Calculations on LaScTa₂Se₈ (No. 8) with MACE-MPA-0 (machine-learned potential) (remark: without LO-TO splitting) yield a top zone-centre optical mode of 273 cm-1.

Calculations on AgAl3 (P4/mmm) with PET-OMat-S (machine-learned potential) (remark: without LO-TO splitting) yield a top zone-centre optical mode of 294 cm-1.

With DFT-PBE, we obtain for PbFCl (No. 194) (remark: without LO-TO splitting) a top zone-centre optical mode of 237 cm-1.

With PET-MAD-S 1.6+D3(BJ) (machine-learned potential), we obtain for ZrPtS₄ (No. 10) (remark: without LO-TO splitting) a top zone-centre optical mode of 339 cm-1.